a-InGaZnO₄ obtained at a quenching rate of 3 K ps⁻¹, O atom (of a hydroxyl; neighbours Zn at 2.02 Å (which has 4 O), Ga at 2.16 Å (5 O), In at 2.32 Å (6 O); H at 0.991 Å; 0.99 Å from the defect) at interstitial H (charge +1; as a hydroxyl; nearest metals Zn at 2.4 Å, Zn at 2.5 Å, In at 2.6 Å, Ga at 2.9 Å and In at 3.0 Å) by LAK with a full core hole on r2SCAN geometries (remark: such values missed their lab check; a learned potential made the glass; includes a lasting rearrangement of the glass) → shift of the onset of the O K-edge absorption (relative to the same atom without the defect) 1.70 eV, shift of the centroid of the O K-edge absorption (relative to the same atom without the defect) 0.91 eV